Calculated properties

## N on O's site in amorphous InGaZnO4, at an O site originally bonded to Ga at 1.85 Å, Zn at 2.05 Å, In at 2.16 Å, In at 2.55 Å
r2SCAN results
remark: a learned potential made the glass; not checked against measurements, and a related check on crystals missed; a single hole may be bound too weakly; one site in one model
E_c − ε(0/+): 0.80 eV
E_c − ε(-/0): 0.52 eV
ε(0/+) − E_v: 0.46 eV
ε(-/0) − E_v: 0.74 eV

## F on O's site in amorphous In-Ga-Zn oxide (In:Ga:Zn = 2:2:1), at an O site originally bonded to In at 2.05 Å, In at 2.13 Å, In at 2.16 Å
DD-PBE0 results
remark: a learned potential made the glass; not checked against measurements; one site in one model
E_c − ε(-/+): 0.11 eV